{"compound": "Si4TaTi", "space_group": "Amm2", "system": "neutral Ta_Si (site 3 of 4), 30-atom cell", "method": "DFT (PBEsol)", "average outward breathing displacement of the defect's nearest neighbours [Å]": 0.075, "maximum host-atom displacement [Å]": 0.208}
{"compound": "perovskite potassium metatantalate", "system": "neutral V_Ta, 35-atom cell", "method": "DFT (r2SCAN)", "average outward breathing displacement of the defect's nearest neighbours [Å]": 0.132, "maximum host-atom displacement [Å]": 0.171}
{"compound": "ordered Ge2Sn0.5Si0.5N4", "space_group": "R3m", "system": "neutral V_N (next to 3 Ge and 1 Sn), 28-atom cell", "method": "DFT (PBEsol)", "average outward breathing displacement of the defect's nearest neighbours [Å]": -0.030, "maximum host-atom displacement [Å]": 0.244}
{"compound": "scheelite-type lutetium vanadate", "space_group": "I41/a", "system": "neutral Vac_O, 24-atom cell", "method": "DFT (PBE)", "average outward breathing displacement of the defect's nearest neighbours [Å]": 0.115, "maximum host-atom displacement [Å]": 0.245}
{"compound": "GeN4Si2", "space_group": "I-42d", "system": "neutral V_Ge, 28-atom cell", "method": "DFT (PBEsol)", "average outward breathing displacement of the defect's nearest neighbours [Å]": 0.086, "maximum host-atom displacement [Å]": 0.139}
{"compound": "Sc5In2N7", "space_group": "C2/m", "system": "neutral Sc vacancy (site 1 of 3), 28-atom cell", "method": "DFT (PBEsol)", "average outward breathing displacement of the defect's nearest neighbours [Å]": 0.143, "maximum host-atom displacement [Å]": 0.149}
{"compound": "ordered AlSe0.5S0.5", "space_group": "P-6m2", "system": "neutral V_Se, 32-atom cell", "method": "PBE+D3(BJ)", "average outward breathing displacement of the defect's nearest neighbours [Å]": -0.274, "maximum host-atom displacement [Å]": 0.288}
{"compound": "nickel monoaluminide", "space_group": "R-3m", "system": "neutral Ni_Al, under +1.6% of biaxial strain in the (0001) plane ({111} on the underlying cubic axes), 32-atom cell", "method": "DFT (PBE)", "average outward breathing displacement of the defect's nearest neighbours [Å]": -0.043, "maximum host-atom displacement [Å]": 0.104}
{"compound": "perovskite strontium chromite", "system": "neutral V_O, 40-atom cell", "method": "DFT (PBE)", "average outward breathing displacement of the defect's nearest neighbours [Å]": 0.142, "maximum host-atom displacement [Å]": 0.142}
{"compound": "Ga2SeS", "space_group": "P-3m1", "system": "neutral Ga-on-Se antisite (site 1 of 2), 48-atom cell", "method": "PBE+D3(BJ)", "average outward breathing displacement of the defect's nearest neighbours [Å]": 0.279, "maximum host-atom displacement [Å]": 0.680}
{"compound": "NbO6Sr2Ti", "space_group": "P4/mmm", "system": "neutral V_O (next to 2 Nb), 30-atom cell", "method": "DFT (r2SCAN)", "average outward breathing displacement of the defect's nearest neighbours [Å]": -0.096, "maximum host-atom displacement [Å]": 0.137}
{"compound": "ordered Hf0.5Zr0.25Ti0.25O2", "space_group": "I-4", "system": "neutral V_Hf (4-fold site), 24-atom cell", "method": "DFT (PBE)", "average outward breathing displacement of the defect's nearest neighbours [Å]": 0.284, "maximum host-atom displacement [Å]": 0.378}
{"compound": "PtSeTe", "space_group": "P3m1", "system": "neutral V_Pt, 27-atom cell", "method": "DFT (PBEsol)", "average outward breathing displacement of the defect's nearest neighbours [Å]": 0.206, "maximum host-atom displacement [Å]": 0.359}
{"compound": "InO4ScZn", "space_group": "Imma", "system": "neutral Zn_Sc, 28-atom cell", "method": "DFT (PBE)", "average outward breathing displacement of the defect's nearest neighbours [Å]": 0.008, "maximum host-atom displacement [Å]": 0.037}
{"compound": "ordered Sn0.5Si0.5C", "space_group": "P3m1", "system": "neutral V_Sn (site 2 of 3), 36-atom cell", "method": "DFT (PBE)", "average outward breathing displacement of the defect's nearest neighbours [Å]": -0.012, "maximum host-atom displacement [Å]": 0.192}
{"compound": "FeB-type HfSi", "space_group": "Pnma", "system": "neutral Si-on-Hf antisite, 32-atom cell", "method": "DFT (PBEsol)", "average outward breathing displacement of the defect's nearest neighbours [Å]": -0.039, "maximum host-atom displacement [Å]": 0.145}